First-principles data

We ran MACE-MPA-0 (machine-learned potential) on Hf3ZrO8 in P1 ((001) plane strained biaxially by +1.5%, remaining dimensions unchanged) and found that its strain-induced change in total energy is 8.231 meV/atom and its mean in-plane stress σ∥ (positive = tensile) is 7.490 GPa.

We ran GGA-PBE on CrAlB3 in Cm (-3% equibiaxial strain in (001)) and found that its strain-induced change in total energy is 27.10 meV/atom and its mean in-plane stress σ∥ (positive = tensile) is -16.59 GPa.

We ran DFT-LDA on B1 InSb (+1.5% equibiaxial strain in (001)) (remark: doubtful) and found that its strain-induced change in total energy is 3.945 meV/atom.

We ran PBE+D3(BJ) on MoSSe in P63mc (+2.4% equibiaxial strain in (0001)) and found that its strain-induced change in total energy is 15.17 meV/atom and its mean in-plane stress σ∥ (positive = tensile) is 5.513 GPa.

We ran GGA-PBEsol on vacancy-ordered double perovskite Cs2TeCl6 (+1% equibiaxial strain in (001)) and found that its strain-induced change in total energy is 0.194 meV/atom and its mean in-plane stress σ∥ (positive = tensile) is 0.168 GPa.

We ran DFT-LDA on rock salt TaC in Fm-3m (-1.5% uniaxial strain parallel to [111]) (remark: doubtful: it includes the strain energy of another functional's geometry) and found that its strain-induced change in total energy is 0.186 meV/atom.

We ran PBE+D3(BJ) on CuPt-ordered In2PAs in R3m (+1% uniaxial strain along [0001], other dimensions held) and found that its strain-induced change in total energy is 0.925 meV/atom and its uniaxial stress σ (positive in tension) is 1.079 GPa.

We ran PET-MAD-S 1.6 (machine-learned potential) on ScGe2NbO6 in Amm2 (-2% biaxial strain in the (001) plane) and found that its strain-induced change in total energy is 6.501 meV/atom and its mean in-plane stress σ∥ (positive = tensile) is -3.844 GPa.

We ran r²SCAN on wurtzite GaSb in P63mc (-0.5% biaxial strain in the (0001) plane) and found that its strain-induced change in total energy is 0.754 meV/atom and its mean in-plane stress σ∥ (positive = tensile) is -0.678 GPa.

We ran non-SCC DFTB (tight binding) on alpha-quartz SiO2 in P3221 (-1% equibiaxial strain in (0001)) and found that its strain-induced change in total energy is 0.606 meV/atom and its mean in-plane stress σ∥ (positive = tensile) is -0.789 GPa.

When TiO2-II in Pbcn (+0.75% equibiaxial strain in (100)) is calculated with MACE-MPA-0 (machine-learned potential), the strain-induced change in total energy is 1.028 meV/atom and the mean in-plane stress σ∥ (positive = tensile) is 2.064 GPa.

We ran GGA-PBEsol on Ge3Si3N8 in C2 (+4.5% equibiaxial strain in (100)) and found that its strain-induced change in total energy is 39.58 meV/atom and its mean in-plane stress σ∥ (positive = tensile) is 13.73 GPa.